Crystal	Symmetry	System	Method	Result	experimental value
wurtzite MgO	P6₃mc, No. 186	(112̄0) surface, 9.9 Å thin film	DFT (r2SCAN)	electron affinity χ 2.1 eV	MgO (Fm-3m): electron affinity = 1 eV
BaAgCuO₂	C2/c, No. 15	-	MACE-MPA-0 (machine-learned potential)	V/N 18 A^3/atom	-